Q: What does r²SCAN give for Al-terminated θ-CuAl2(110) with one adsorbed Ru atom per cell (cut with its top layer 1.35 Å above the next (Al) layer, termination variant 1, 163 Å² surface cell)?
A: The mean length of the Al–Ru bonds joining the added atoms to the substrate is 2.56 angstrom and the mean length of the Cu–Ru bonds joining the added atoms to the substrate is 2.99 angstrom.